First-principles data

The initial uptake of MoCl5 after the inhibitor pyrrole (100 Pa; a layer with a one-molecule gap in each cell wherever it stays) on bare TiN(100) vs. amorphous SiO2 (4.1 OH nm⁻²) (at 10 Pa precursor) was studied in transition-state theory on rev-vdW-DF2//r2SCAN+rVV10 (no better than guessing on published processes) (remark: this method missed its lab check on sticking probabilities; first steps on ideal surfaces, not a film's selectivity; one patch of a glass that a learned potential made; the limits are for a further step that takes 1 s or no time; the slab has a lower form; this approach missed its lab check on selectivity; uptake on SiO2 is rough; uptake on TiN(100) may be too high), where its lower-bound estimate of the decadic logarithm of the uptake-rate ratio of TiN(100) to SiO2 at 550 °C equals -0.1 and its upper bound on log10(r_TiN(100)/r_SiO2) at 550 °C equals 2.8.